crystal	symmetry	theory	mean atomic volume [Å³/atom]
ordered Ga<sub>0.5</sub>Al<sub>0.5</sub>N	No. 156	r²SCAN	10.9